DFT results

* In2SiTe5 (C2221): r2SCAN+rVV10 ρ 5.36 g cm⁻³, energy above the convex hull of competing phases 43 meV per atom, crystal binding energy relative to isolated atoms 3.10 eV/atom
* Fe2PdS4 (P21/c): r2SCAN+rVV10 ρ 4.31 g cm⁻³, energy above the convex hull of competing phases 92 meV per atom, crystal binding energy relative to isolated atoms 4.24 eV/atom
* AgNbN2 (R-3m): r²SCAN ρ 7.06 g cm⁻³, energy above the convex hull of competing phases 228 meV per atom, crystal binding energy relative to isolated atoms 5.21 eV/atom
* Li2TaO3 (P21/m): r²SCAN ρ 7.06 g cm⁻³, energy above the convex hull of competing phases 111 meV per atom, crystal binding energy relative to isolated atoms 5.83 eV/atom
* WAsO4 (Pmc21): r2SCAN+rVV10 ρ 5.88 g cm⁻³, energy above the convex hull of competing phases 85 meV per atom, crystal binding energy relative to isolated atoms 5.64 eV/atom
* MnAuNbS4 (Cm): r2SCAN+rVV10 ρ 6.26 g cm⁻³, energy above the convex hull of competing phases 250 meV per atom, crystal binding energy relative to isolated atoms 4.40 eV/atom, electronic density of states at the Fermi level N(EF) 0.17 per eV per atom
* Cr2NbO6 (P21): r2SCAN+U ρ 5.09 g cm⁻³, energy above the convex hull of competing phases 11 meV per atom, electronic density of states at the Fermi level N(EF) 0.25 per eV per atom
* Mn3CoSi4 (R3): r²SCAN ρ 6.07 g cm⁻³, energy above the convex hull of competing phases 44 meV per atom, crystal binding energy relative to isolated atoms 4.47 eV/atom, electronic density of states at the Fermi level N(EF) 0.37 per eV per atom
* Zr2PON (P3m1): r2SCAN+rVV10 ρ 5.64 g cm⁻³, energy above the convex hull of competing phases 34 meV per atom, crystal binding energy relative to isolated atoms 6.89 eV/atom
* NiSbO(PO4) (P212121): r2SCAN+U+rVV10 ρ 5.04 g cm⁻³, energy above the convex hull of competing phases 88 meV per atom
* Au2IrO3 (P6/mmm): r²SCAN ρ 11.73 g cm⁻³, energy above the convex hull of competing phases 324 meV per atom, crystal binding energy relative to isolated atoms 3.94 eV/atom, electronic density of states at the Fermi level N(EF) 0.32 per eV per atom
* Si3As2Se3 (P21): r2SCAN+rVV10 ρ 4.12 g cm⁻³, energy above the convex hull of competing phases 51 meV per atom, crystal binding energy relative to isolated atoms 3.87 eV/atom
* Sr3ScInSb4 (P-4m2): r²SCAN ρ 5.18 g cm⁻³, energy above the convex hull of competing phases 239 meV per atom, crystal binding energy relative to isolated atoms 3.29 eV/atom, electronic density of states at the Fermi level N(EF) 0.70 per eV per atom
* ReCoCu2AuGe (Pmma): r²SCAN ρ 12.96 g cm⁻³, energy above the convex hull of competing phases 104 meV per atom, crystal binding energy relative to isolated atoms 4.51 eV/atom, electronic density of states at the Fermi level N(EF) 0.46 per eV per atom
* TiTa2O6(O2) (F222): r²SCAN ρ 6.74 g cm⁻³, energy above the convex hull of competing phases 169 meV per atom, crystal binding energy relative to isolated atoms 6.65 eV/atom
* Bi4As2S3 (P3m1): r2SCAN+rVV10 ρ 7.37 g cm⁻³, energy above the convex hull of competing phases 40 meV per atom, crystal binding energy relative to isolated atoms 3.07 eV/atom, electronic density of states at the Fermi level N(EF) 0.04 per eV per atom
* Y3ZrH8 (Pm-3m): r²SCAN ρ 4.61 g cm⁻³, energy above the convex hull of competing phases 0 meV per atom, crystal binding energy relative to isolated atoms 3.82 eV/atom, electronic density of states at the Fermi level N(EF) 0.20 per eV per atom
* Lu2FeCoC2 (P42/mcm): GGA-PBEsol ρ 9.79 g cm⁻³, energy above the convex hull of competing phases 16 meV per atom, electronic density of states at the Fermi level N(EF) 0.55 per eV per atom
* Li2VSiO5 (P4/nmm): r2SCAN+U ρ 3.21 g cm⁻³, energy above the convex hull of competing phases -5 meV per atom
* CsAgCuF5 (C2/c): r2SCAN+U+rVV10 ρ 5.16 g cm⁻³, energy above the convex hull of competing phases 35 meV per atom
* Cu2Fe2TeSe3 (C2): r²SCAN ρ 5.61 g cm⁻³, energy above the convex hull of competing phases 48 meV per atom, crystal binding energy relative to isolated atoms 3.65 eV/atom
* Ti6Fe7Zn5 (P-3m1): r²SCAN ρ 6.70 g cm⁻³, energy above the convex hull of competing phases 28 meV per atom, crystal binding energy relative to isolated atoms 4.01 eV/atom, electronic density of states at the Fermi level N(EF) 0.56 per eV per atom
* In4As2S3 (P3m1): r2SCAN+rVV10 ρ 5.01 g cm⁻³, energy above the convex hull of competing phases 97 meV per atom, crystal binding energy relative to isolated atoms 3.37 eV/atom, electronic density of states at the Fermi level N(EF) 0.09 per eV per atom
* Ti8N9 (P-3m1), spin polarization neglected: r²SCAN ρ 4.89 g cm⁻³, crystal binding energy relative to isolated atoms 6.50 eV/atom, electronic density of states at the Fermi level N(EF) 0.289 per eV per atom